Computed values

Crystal; Symmetry; Theory; E_f [eV atom⁻¹]
orthorhombic tungsten diboride; Pmmn, No. 59; r2SCAN; -0.35
rhombohedral Al5 Ni6 Ru1 Si3; R3m, No. 160; r2SCAN; -0.56